DFT results

Q: What does harmonic phonons in HSE06 (as a correction to r2SCAN's) give for delafossite CuGaO2 [R-3m] (element: Cu)?
A: The one-dimensional root-mean-square displacement of copper at 0 K (HSE06) is 0.0459 Å and the one-dimensional root-mean-square displacement of copper at 298 K (HSE06) is 0.093 Å.